{"compound": "Zr₄AlN₃", "space_group": "P6₃/mmc", "method": "r²SCAN, with independent particles", "k_film(365 nm)": 2.09, "Re(ñ) of the film at 365 nm": 1.49}
{"compound": "Zn₃Rh₄Mn", "space_group": "Pmmm", "method": "r²SCAN, with independent particles", "k_film(365 nm)": 2.79, "Re(ñ) of the film at 365 nm": 2.20}
{"compound": "Sr2OsTaO6", "space_group": "C2/m", "method": "r²SCAN, with independent particles", "k_film(365 nm)": 1.08, "Re(ñ) of the film at 365 nm": 1.56}
{"compound": "Y₆C₃Te₂", "space_group": "C2/m", "method": "r²SCAN, with independent particles", "k_film(365 nm)": 1.37, "Re(ñ) of the film at 365 nm": 2.73}
{"compound": "Ni3AlO6", "space_group": "P21/m", "method": "r²SCAN with the gap of HSE06, with independent particles", "k_film(365 nm)": 0.56, "Re(ñ) of the film at 365 nm": 2.93}
{"compound": "In₂PuSb", "space_group": "P4/mmm", "method": "r²SCAN, with independent particles", "k_film(365 nm)": 3.05, "Re(ñ) of the film at 365 nm": 1.97}
{"compound": "IrFe₃Sc₂", "space_group": "P6₃/mmc", "method": "r²SCAN, with independent particles", "k_film(365 nm)": 3.01, "Re(ñ) of the film at 365 nm": 2.59}
{"compound": "TlAgTe3", "space_group": "C2/c", "method": "r²SCAN with the gap of HSE06, with independent particles", "k_film(365 nm)": 2.48, "Re(ñ) of the film at 365 nm": 2.73}
{"compound": "ZnTi₂N MAX phase", "method": "r²SCAN, with independent particles", "k_film(365 nm)": 2.42, "Re(ñ) of the film at 365 nm": 1.95}
{"compound": "AlCu₇", "space_group": "Fm-3m", "method": "r²SCAN, with independent particles", "k_film(365 nm)": 2.28, "Re(ñ) of the film at 365 nm": 1.89}
{"compound": "SrPdCu", "space_group": "Pnma", "method": "r²SCAN, with independent particles", "k_film(365 nm)": 2.37, "Re(ñ) of the film at 365 nm": 2.05}
{"compound": "Gd2Mo2O7", "space_group": "I41/a", "method": "r²SCAN+U with the gap of HSE06, with independent particles", "k_film(365 nm)": 0.06, "Re(ñ) of the film at 365 nm": 2.40}